## LiNbRuSi (F-43m)
SG4 results
remark: without LO-TO splitting
highest zone-center phonon: 476 cm-1